First-principles data

crystal	space group	theory	remark	excess enthalpy over a mechanical mixture of P-3m1 HfS2 and P-3m1 HfSe2 [meV atom⁻¹]
HfSeS	P2/m	LAK	doubtful: it includes the strain energy of another functional's geometry	2.944